Q: What does DFT (r2SCAN) give for tetragonal Ba-Mg-Ag compound BaMg₄Ag₂ (#136)?
A: The states at the Fermi level is 0.51 per eV per atom.

Q: What does DFT (r2SCAN) give for tetragonal Fe-Ni-Sn compound FeNi₉Sn₂ (#123)?
A: The states at the Fermi level is 0.43 per eV per atom.

Task: estimate the DFT (r2SCAN) result for HfTiAuIn (P4mm).
Answer: states at the Fermi level 0.71 per eV per atom

Q: What does DFT (r2SCAN) give for tetragonal Rh-Cu compound Rh₄Cu₅ (#139)?
A: The states at the Fermi level is 1.09 per eV per atom.

Task: estimate the r2SCAN+U result for orthorhombic Ni₂PaTeO₈ (#65).
Answer: states at the Fermi level 0.24 per eV per atom

Task: estimate the r2SCAN+rVV10 result for trigonal NbTeSe (#156).
Answer: states at the Fermi level 0.71 per eV per atom

Task: estimate the DFT (r2SCAN) result for orthorhombic scandium gallium germanide ScGaGe (#65).
Answer: states at the Fermi level 0.42 per eV per atom

Q: What does DFT (r2SCAN) give for triclinic La-Ir-Ag compound La₃IrAg (#2)?
A: The states at the Fermi level is 0.88 per eV per atom.

Task: estimate the DFT (r2SCAN) result for tetragonal In-Ga-Al compound InGa₅Al (#123).
Answer: states at the Fermi level 0.34 per eV per atom

Q: What does DFT (r2SCAN) give for tetragonal U-Ni compound U₆Ni (#140)?
A: The states at the Fermi level is 1.78 per eV per atom.

Q: What does DFT (r2SCAN) give for orthorhombic Sc₂SbS (#62)?
A: The states at the Fermi level is 0.36 per eV per atom.

Q: What does DFT (r2SCAN) give for Zr3Ru2Pd (P4/mmm)?
A: The states at the Fermi level is 0.73 per eV per atom.